Computed values

Within PBE0-1/3, GaGeTe (space group C2/m) (+2.25% uniaxial strain along [100]) is found to have a computed bandgap of 1.53 eV.
Within HSE06, V2MnIr2Ru (space group I4mm) is found to have a computed bandgap of 0.00 eV.
Within HSE03, Ba₃Bi₂Ca₃H₃Sb (space group R32, No. 155) (pressure: 2 GPa) is found to have a computed bandgap of 0.96 eV.
CdHgSeTe₃Zn₂ (space group Cm, No. 8) ((001)-plane biaxial strain: -1%) was studied in LDA (remark: doubtful: the gap is so narrow that the bands may be crossed or inverted), where its computed bandgap equals 0.05 eV.
1T-TaSe2 (space group P-3m1) (-1% uniaxial strain along [1-100]) was studied in LDA, where its computed bandgap equals 0.00 eV. As measured, unstrained TaSe2 (2H, P63/mmc) has a band gap of 0 eV (a metal, no gap).
Within DD-RSH-CAM+SOC, BeCdTe₃Zn (space group Cc, No. 9) is found to have a computed bandgap of 2.51 eV.
Within HSE06, CaZn2O3 (space group P31m) is found to have a computed bandgap of 3.16 eV.
Within HSE06, C₅Si₂Sn (space group I4̄, No. 82) is found to have a computed bandgap of 1.76 eV.
Within LDA, Sc6GaN7 (space group I4/mmm) is found to have a computed bandgap of 0.00 eV.
Within HSE06, Hf2InGa (space group P4/mmm) is found to have a computed bandgap of 0.00 eV.
CLiNiRh₂ (space group P4/mmm, No. 123) was studied in HSE06, where its computed bandgap equals 0.00 eV.
Within r2SCAN+rVV10, InGa2Te2Se (space group Cm) (+3% biaxial strain in the (001) plane, other dimensions held) is found to have a computed bandgap of 1.12 eV.
Within HSE06, Sr2Zn (space group I4/mcm) is found to have a computed bandgap of 0.00 eV.
SrMg2BiSb (space group Cmcm) was studied in HSE06, where its computed bandgap equals 0.59 eV.
Within GW (G₀W₀@HSE06), Hf₃SSe₅ (space group P31m, No. 157) is found to have a computed bandgap of 1.59 eV.
Pd4InGaAl4 (space group C2/m) (at 9 GPa) was studied in optB88-vdW, where its computed bandgap equals 0.00 eV.
Within DD-r2SCANH, CdCu₂S₂SiTe₂ (space group C2, No. 5) (+2% [001] uniaxial strain) is found to have a computed bandgap of 1.66 eV.
Be₃C₈Mg (space group Immm, No. 71) was studied in r2SCAN+rVV10, where its computed bandgap equals 2.10 eV.
Within LDA, MgO (space group P4₂/mnm, No. 136) (-1% [110] uniaxial strain) is found to have a computed bandgap of 3.43 eV. Measurements on unstrained MgO (rock-salt, Fm-3m) find a band gap of 7.8 eV (approximate).
Within r²SCAN, AlZn₇ (space group P6̄m2, No. 187) is found to have a computed bandgap of 0.00 eV.
Cu₂KRbTe₄Zr (space group P2, No. 3) was studied in revTPSS, where its computed bandgap equals 1.31 eV.
Within optB88-vdW, CdHgMg₂S₅Zn (space group Cm, No. 8) is found to have a computed bandgap of 1.51 eV.
B₂Ta (space group Pmmn, No. 59) was studied in HSE06, where its computed bandgap equals 0.00 eV. In experiments on B2Ta (P6/mmm), the band gap is 0 eV (metallic, no gap).
Within PBEsol, Mg5CdO6 (space group Amm2) is found to have a computed bandgap of 1.44 eV.
Within AM05, CoCr₂O₆Sn (space group R3, No. 146) is found to have a computed bandgap of 0.00 eV.
CaO₈P₂Sn (space group C2/m, No. 12) was studied in PBEsol, where its computed bandgap equals 3.49 eV.
Hf₂SSe₅Zr (space group P3m1, No. 156) was studied in r2SCAN0, where its computed bandgap equals 1.97 eV.
Within HSE06+D3(BJ), As₂BiScSe₄Te₂ (space group Cm, No. 8) is found to have a computed bandgap of 1.00 eV.
Within PBEsol, Ba₄Cd (space group P1̄, No. 2) is found to have a computed bandgap of 0.00 eV.
Cu₂MnSeSnTe₃ (space group Cm, No. 8) (constrained to the MgCu₂SnTe₃Se lattice) was studied in HSE06 (remark: doubtful), where its computed bandgap equals 0.64 eV.
Within GW (G₀W₀@HSE06), HfS₄Sn (space group P3m1, No. 156) ((0001) in-plane biaxial strain of +1.5%, no out-of-plane cell relaxation) is found to have a computed bandgap of 2.37 eV.
Within LDA, PbSn4SeTe4 (space group I4mm) is found to have a computed bandgap of 0.00 eV.